1. NbW2Si6 [Fmmm], (001) surface, 20.5 Å film: rev-vdW-DF2 DOS near E_F (about ±0.2 eV) 0.404 states/eV per atom